orthorhombic BeAlRhSe4(001) surface [Imma] by DFT-r2SCAN (remark: may be polar) -> surface energy 0.7 J/m²
LiVO3 [Pbcn] by DFT-r2SCAN -> density 2.98 g/cm³, energy above competing phases 6 meV/atom, cohesive energy 5.48 eV/atom [experiment: LiVO3 (monoclinic, C2/c): density 3.0005 g/cm³]
trigonal hafnium tungstate [P-31c] by DFT-HSE06 -> calculated band gap 5.0 eV
monoclinic PbPoO3 [Cc] by DFT-r2SCAN -> bulk modulus 46 GPa
PtTe5 [C2/m] by r2SCAN+rVV10 -> density 8.01 g/cm³, energy above competing phases 66 meV/atom, cohesive energy 3.25 eV/atom, states at Fermi level 0.31 per eV per atom
hexagonal TlTaS2 [P-6m2] by r2SCAN+rVV10 -> calculated band gap 0.0 eV
Ge2SeS [R3m], (10-11) surface by DFT-r2SCAN (remark: perhaps lowered by a distortion) -> surface energy 0.3 J/m²
orthorhombic B2AsP [Pmn2_1] by a thermal average over PBEsol's bands (fitted to HSE06's) -> electrons' conductivity mass on HSE06's bands 0.305 mₑ
monoclinic Ca3YO4 [C2/m] by DFT-r2SCAN -> density 4.13 g/cm³, energy above competing phases 70 meV/atom, cohesive energy 5.87 eV/atom, states at Fermi level 0.19 per eV per atom
rhombohedral RhTeI [R3m] by HSE06+D3 -> volume 26 Å³ per atom
MnTe2 [P-3m1] by DFT-r2SCAN -> width of the hyperbolic range of photon energy 0.00 eV, chroma C* 6, lightness L* 74, redness a* 4, yellowness b* 5, least plasma energy over polarisations 3.85 eV
monoclinic LiSr3Y3Sn5O18(10-1) surface [P2_1/m] by DFT-r2SCAN -> ionization potential 6.4 eV
HgCdSn2P4 [I-4], temperature: 300 by Boltzmann equation in PET-MAD, on a structure that the potential relaxed and DFT didn't -> mean lattice thermal conductivity at 300 K by the Boltzmann equation in a learned potential 5.83 W/(m K), lattice thermal conductivity in its best direction at 300 K by the Boltzmann equation in a learned potential 5.92 W/(m K), lattice thermal conductivity in its worst direction at 300 K by the Boltzmann equation in a learned potential 5.65 W/(m K), ratio of the best direction's lattice thermal conductivity to the worst's at 300 K by the Boltzmann equation in a learned potential 1.05, mean lattice thermal conductivity with one isotope of each element at 300 K by the Boltzmann equation in a learned potential 5.96 W/(m K), mean width of the phonons, as a share of their frequency, at 300 K by the Boltzmann equation in a learned potential 0.78 %
orthorhombic TlBa2PbO6 [Pmna] by r2SCAN+rVV10 -> plasma frequency along a 2.26 eV, plasma frequency along b 2.35 eV, plasma frequency along c 2.30 eV, highest plasma frequency of any direction 2.35 eV
tetragonal Ta5W8Cu [P4/mmm] by DFT-r2SCAN -> volume 16 Å³ per atom
Zr7N6Cl2 [P-3m1] by DFT-r2SCAN -> volume 14 Å³ per atom